According to DFT (PBEsol), an isolated Pt adatom on Al(111) under 1.5% biaxial compressive strain (remark: the same calculation in r2SCAN+rVV10 missed its lab check on metal adatoms) has an atomic adsorption energy with respect to the isolated atom (negative means binding) of -6.675 eV.
At the RPBE level, Os_1 on Cu(110) (remark: the same calculation in r2SCAN+rVV10 missed its lab check on metal adatoms; the adatom is metastable, as it's lower once it enters or rearranges the surface) shows an atomic adsorption energy with respect to the isolated atom (negative means binding) of -4.257 eV.